- [Ag(NO3)(OH)]⁻(aq), linear, singlet, ligand bound by 1 O; ligand, in any protonation state: nitrate: ωB97M-V/SMD//B3LYP-D4 with no outer waters intrinsic atomic orbital charge on Ag 0.69 e, intrinsic atomic orbital charge on the NO3 ligand -0.88 e, intrinsic atomic orbital charge on the hydroxide ligand -0.81 e, intrinsic atomic orbital charge on the most positive H 0.366 e